{"compound": "breaking of the Si-O bond in a cluster model of SiO₂, Si(OH)₂F-OSiH₃, by aqueous H₂O₂ along a pathway that preserves the latter's O-O bond", "system": "3 further explicit waters, etchant at 1 mol/L, associative path", "method": "B3LYP-D4/C-PCM", "remark": "this method missed its lab check", "G(top) − G(bottom) at 25 °C for the two points that set the ωB97M-V barrier [kJ/mol]": 76.4}
{"compound": "5-layer stack of MoS2 in AbA CaC BcB CaC AcA stacking", "system": "sites lettered from the bottom, anions in capitals", "method": "r2SCAN+rVV10", "remark": "not checked against measurements", "atom-averaged electrostatic potential of layer 5 minus that of layer 4 (counting from the bottom) [mV]": -8.6, "electron transfer into layer 5 from the underlying layer 4 [×10¹² cm⁻²]": 0.05}
{"compound": "process GeH₂(OH)(g) + e⁻ → GeH(OH)(g) + H⁺(g) + 2e⁻", "method": "B2GP-PLYP-D3(BJ)//ωB97X-D3(BJ)", "remark": "not checked against measurements", "thermochemical threshold at 0 K [eV]": 15.33}
{"compound": "reactant complex of the gas-phase protolysis WH2Cp2 + HCOOH → WH2(HCOO)Cp + CpH", "system": "singlet", "method": "ωB97M-V//ωB97X-D3(BJ)", "remark": "not checked against measurements", "ΔH(298 K) relative to separated reactants [kJ/mol]": -40.8}
{"compound": "wurtzite AlN with 8.33% Mg and 8.33% Si on the cation sublattice", "system": "(0001) film at +1% biaxial strain, one quasi-random Al40Mg4Si4N48 cell", "method": "r2SCAN+rVV10", "Bader charge of Al (average) [e]": 2.50, "Bader charge of Mg (average) [e]": 1.69, "Bader charge of Si (average) [e]": 3.13, "Bader charge of N (average) [e]": -2.48}
{"compound": "EtNH2 adsorbed on fluorinated monoclinic HfO2(-111), with 18.3 F per nm²", "system": "coverage 0.76 per nm², intact", "method": "r2SCAN+rVV10", "remark": "not checked against measurements; the surface is metastable, as it has a lower form; a bond of the surface opens", "adsorption energy, negative when adsorption is favourable [eV]": -1.72}
{"compound": "zinc-blende SiGe", "space_group": "F-43m", "system": "P on Si's site next to a vacancy of Si, an ordered alloy, charge 0, spin 1/2, about C1 symmetry, nucleus: Si with 4 Ge at 2.39 to 2.42 Å, 5.91 Å from the atom with the most spin", "method": "r2SCAN on HSE06 geometries", "remark": "the ground state is unsure", "spin-up minus spin-down electron count in the atom's Voronoi cell [electrons]": 0.031}
{"compound": "clean 2×1 reconstruction of Si(001), using a four-dimer slab cell", "system": "reaction SiH3CH3(g) → SiH2CH3* + H* (dissociative adsorption) at the two atoms of one dimer (bare Si and bare Si), 1.18 nm² cell", "method": "r2SCAN+rVV10", "Si-Si bond length of the newly formed bond in the product [Å]": 2.34, "length of the newly formed H-Si bond in the product [Å]": 1.49}
{"compound": "gas-phase dissociative electron attachment e⁻ + MoPhF5 → MoPhF4 + F⁻", "method": "ωB97M-V//ωB97X-D3(BJ)", "remark": "not checked against measurements", "thermochemical threshold at 0 K [eV]": -0.44}
{"compound": "third transition state in the aqueous cleavage of the Si-O bond of Si(OH)2F-OSi(OH)3 (a cluster model of SiO2) by water (helped by NH4⁺)", "system": "3 further explicit waters, etchant at 1 mol/L, associative path; at this point: H transfer", "method": "ωB97M-V/SMD//B3LYP-D4", "Wiberg bond index of the Si–O bond to the leaving group": 0.40, "intrinsic atomic orbital (IAO) charge on the Si center [e]": 1.92, "charge of the departing O atom in the intrinsic atomic orbital basis [e]": -0.93}
{"compound": "the gas-phase reaction GaCl2(OiPr) → GaCl(OiPr) + Cl", "method": "a collision-limit estimate on ωB97M-V//PBE0-D3(BJ)", "remark": "not checked against measurements", "log10 of an upper bound on the high-pressure rate constant in s⁻¹ at 200 °C": -28.5, "log10 of an upper bound on the high-pressure rate constant in s⁻¹ at 300 °C": -20.6, "log10 of an upper bound on the high-pressure rate constant in s⁻¹ at 400 °C": -15.1}
{"compound": "hydrogenated amorphous silicon carbonitride (a-SiCN:H, 39 at.% H, Si₃₆N₂₂C₂₈H₅₄ cell)", "system": "reaction Si-C + NH3 → Si-NH2 + H-C of one molecule with one Si-C bond, at one 1.89 Å bond picked for a low product, with the attacked Si bonded to 1 H, 1 N and 2 C, and the leaving C to 1 H and 3 Si at angles of 90°, 110° and 146° to the bond", "method": "PBE0-D3(BJ) on r2SCAN+rVV10 geometries", "remark": "the glass is a bond-switching model", "calculated electronic gap of the cell at k = 0 before the gas molecule enters [eV]": 5.49, "calculated Γ-point electronic gap of the cell in the initial state (molecule in place, not yet reacted) [eV]": 5.46, "calculated E_g (Γ point, TS) [eV]": 5.05, "calculated Γ-point band gap of the product supercell [eV]": 5.50}
{"compound": "gas-phase dissociative electron attachment e⁻ + GeH2(OMe)2 → GeH(OMe)2 + H⁻", "method": "r2SCAN-D4//ωB97X-D3(BJ)", "remark": "not checked against measurements", "thermochemical threshold at 0 K [eV]": 2.66}
{"compound": "perovskite SrTiO3 with 2 Zr for Ti in 8 formula units", "system": "one quasi-random cell, stress-free, space group Cc, pseudocubic axes a ≤ b ≤ c", "method": "GGA-PBEsol", "remark": "the same calculation in r2SCAN+rVV10 missed its lab check; the cell is polar, so this may be a frozen ferroelectric's response; omits the quantum motion that keeps real SrTiO3 non-polar", "soft phonon frequency for polarization along a [cm-1]": 43, "soft-mode frequency ω_s in the b direction [cm-1]": 43, "soft-mode wavenumber along c [cm-1]": 132, "Δε_soft/ε_ion along a": 0.25, "relative contribution of the soft mode to the lattice dielectric constant along b": 0.25, "soft-mode fraction of the ionic dielectric constant along c": 0.17}
{"compound": "H-covered Ge(110)", "system": "reaction SnCl4(g) + H* → SnCl3* + HCl(g) (exchange with a surface group; the two bonds swap partners) at a surface Ge atom, 1.36 nm² cell", "method": "r2SCAN+rVV10", "ZPE contribution to the surface reaction barrier E_a, referenced to the adsorbed reactant [eV]": -0.11, "ZPE correction to the transition state energy, referenced to the separated reactants [eV]": -0.10, "zero-point energy correction to the adsorption energy before reaction [eV]": 0.01, "zero-point energy correction to the reaction energy from the separated reactants to the separated products [eV]": -0.03}
{"compound": "(10-14) surface of MnCl₂", "system": "reaction Mn* + NH3(g) → Mn(NH3)* at a top Mn atom (originally bonded to 5 Cl), 1.58 nm² cell", "method": "ωB97M-V//r2SCAN+rVV10", "remark": "not checked against measurements", "reaction energy ΔE for taking up the ligand [eV]": -1.08}
{"compound": "3-layer stack of BN in Ab Bc Ab stacking", "system": "sites lettered from the bottom, anions in capitals, in an applied vertical field D/ε0, positive upward, atoms held fixed, steps are vacuum above minus below, without the applied field's own drop", "method": "DFT-LDA", "remark": "not checked against measurements", "potential step at an applied field of 2 V/nm [mV]": 1249.7}
{"compound": "fluorinated α-Al₂O₃(0001) with 10.2×10¹⁴ F/cm²", "system": "reaction AlI* + F* + HI(g) → AlI2* + HF(g) at a top Al atom (originally bonded to 3 F and 3 O), in a rebuilt form of the surface, 1.37 nm² cell", "method": "HSE06-D3(BJ)//r2SCAN+rVV10", "remark": "not checked against measurements; a state may be metastable; the starting site has a lower form; the surface has many rebuilt forms, and lower ones may exist", "reaction energy ΔE for taking up the ligand [eV]": 0.07}
{"compound": "the aqueous oxidation of the Ga-As bond of GaCl2(H2O)-AsH2 (a cluster model of GaAs) by Br2", "system": "3 further explicit waters, etchant at 1 mol/L, multistep oxidation", "method": "ωB97M-V/SMD//B3LYP-D4", "remark": "this method missed its lab check; no saddle was found, so a constrained structure stands in for it; includes the metal's uptake of water; the metal may hold too few waters", "relative Gibbs energy of TS3 at 25 °C (As-Br bond formation and H transfer, separated reactants = 0) [kJ/mol]": -76.3}
{"compound": "β-Si₃N₄(0001) surface terminated with 6.0 NH₂ and 6.0 NH per nm²", "system": "band of the N-H stretch of hydrogen-bonded NH bonded to two Si (2 modes per cell) at the reacting site after the step N-H* + SiMe2(NMe2)2 → N-SiMe(NMe2)2* + CH4, 1.5 nm² cell", "method": "r2SCAN+rVV10", "remark": "such values missed their lab check in r2SCAN+rVV10; the product may have lower forms", "mean harmonic wavenumber weighted by IR intensity [cm-1]": 3331, "ω_harm (D in place of H) [cm-1]": 2433}
{"compound": "*NH₃ → *NH₂ + *H over Mo(111)", "method": "RPBE//rev-vdW-DF2", "remark": "not checked against measurements", "surface reaction energy ΔE, each adsorbate in its own cell [eV]": -0.55}
{"compound": "polar orthorhombic (Pca21) ZrO₂ with Y on 12.5% of the cation sites and compensating vacancies on 3.12% of the O sites", "system": "stress-free, one quasi-random Zr28Y4O62 cell", "method": "r2SCAN+rVV10", "remark": "a more distorted form of the stress-free polar phase is lower", "orientationally averaged static dielectric constant, clamped cell": 25.8, "average high-frequency dielectric constant ε_∞": 4.85, "ε_11^S (static, a = long axis)": 20.6, "constant-strain static dielectric constant, b-axis component": 25.2, "static k value along the polar c axis at fixed strain": 31.5}
{"compound": "gaseous MoClBr4", "system": "name: tetrabromochloromolybdenum", "method": "B2GP-PLYP-D3(BJ)//ωB97X-D3(BJ)", "remark": "not checked against measurements", "ionisation energy (vertical) [eV]": 8.47, "EA_vert [eV]": 3.17, "adiabatic EA [eV]": 3.91, "anion VDE [eV]": 3.91}
{"compound": "amorphous In-Ga-Zn-O (In:Ga:Zn = 1:3:2)", "system": "O atom (bonded to 2 Ga and 2 Zn; to 2 Ga and 1 Zn without the defect; 3.04 Å from the defect) at an O vacancy (charge 0; the missing O was bonded to 1 In and 2 Ga; nearest metals Ga at 1.5 Å, Ga at 1.6 Å, In at 2.7 Å, Zn at 3.3 Å and In at 3.5 Å)", "method": "LAK on r2SCAN geometries", "remark": "such values missed their lab check; a learned potential made the glass", "¹⁷O QCC (C_Q) [MHz]": 3.37}
{"compound": "methylated amorphous SiO₂ as a model for SiOCH, with 2.8 Si–CH₃ nm⁻² and 1.4 OH nm⁻²", "system": "reaction O-H* + Ru(EtCp)(dmpd) → O-Ru(EtCp)* + Hdmpd (Ru(EtCp)(dmpd) = (2,4-dimethylpentadienyl)(ethylcyclopentadienyl)ruthenium) at a full inhibitor layer of (dimethylamino)trimethylsilane (bound by SiMe3(NMe2) + H* → SiC3H9* + C2H7N; 0.7 per nm²), 1.45 nm² cell, gas at 10 Pa", "method": "transition-state theory on ωB97M-V//r2SCAN+rVV10", "remark": "not checked against measurements; from a constrained structure, not a true saddle; one patch of a glass that a learned potential made; the slab may have a lower form; the top may be a constrained point on the way into the layer; with estimated vibrations", "Arrhenius activation energy referenced to the adsorbed state at 250 °C [eV]": 1.78, "log10[k(250 °C)/s⁻¹] for the adsorbed precursor state reacting": -3.5, "log10 k_r (reverse reaction, k_r in s⁻¹) at 250 °C": 4.7, "log10 of the reaction probability at 250 °C": -15.8}
{"compound": "gaseous AlI⁺", "system": "doublet, cation of: aluminium monoiodide", "method": "ωB97X-D3(BJ)", "zero point energy (ZPE) [eV]": 0.025, "harmonic vibrational frequency [cm-1]": 399}
{"compound": "Hf₂Si", "space_group": "I4/mcm, No. 140", "system": "randomly distributed substitutional Si on Hf sites, 6.2 per 100 lattice sites, or 9% of the Hf sites", "method": "r2SCAN on PBEsol geometries", "approximate Hf share of the projected DOS at the Fermi level [%]": 92, "approximate Si share of the projected DOS at the Fermi level [%]": 8}
{"compound": "gaseous Zn(OtBu)", "system": "name: (tert-butoxo)zinc", "method": "r2SCAN-D4//ωB97X-D3(BJ)", "remark": "not checked against measurements; the ion is at best metastable", "AIE [eV]": 8.03}
{"compound": "Ni(Me-amd)2 adsorbed on Si-terminated NiSi2(111)", "system": "Me-amd: N,N'-dimethylacetamidinate", "method": "detailed balance with unit sticking on optB88-vdW//rev-vdW-DF2", "remark": "the same calculation in rev-vdW-DF2 missed its lab check on binding energies", "log10 of the thermal desorption rate constant k_des in s⁻¹ at 200 °C": -21.4, "log10 of the thermal desorption rate constant k_des in s⁻¹ at 300 °C": -14.0, "log10 of the thermal desorption rate constant k_des in s⁻¹ at 400 °C": -8.8}
{"compound": "gas-phase dissociation WEtF5 → WF5 + C2H5", "method": "r2SCAN-D4//ωB97X-D3(BJ)", "remark": "not checked against measurements", "0 K bond dissociation energy [eV]": 2.06}
{"compound": "ZrO2", "space_group": "Pca21", "system": "interstitial Ar", "method": "r2SCAN meta-GGA", "Bader charge on Ar for defect charge state q = +4 [e]": -0.02, "Bader charge on Ar for defect charge state q = 0 [e]": -0.04, "Bader charge on Ar for defect charge state q = -1 [e]": -0.05}
{"compound": "underdense amorphous InGaZnO₄ of density 4.75 g/cm³", "system": "O atom (bonded to 1 In and 2 Ga; 2.95 Å from the defect) at an O vacancy holding two H (charge 0; as two H on metals; the missing O was bonded to 1 In and 3 Zn; nearest metals Zn at 1.9 Å, In at 2.0 Å, Zn at 2.1 Å, Zn at 2.9 Å and Zn at 3.1 Å)", "method": "r2SCAN meta-GGA", "remark": "not checked against measurements; a learned potential made the glass; with the core hole its sign may differ", "initial-state chemical shift of the O 1s binding energy from its mean in the defect-free film [eV]": 0.28, "O 1s binding energy shift in the initial-state approximation, relative to the same atom without the defect [eV]": -0.06}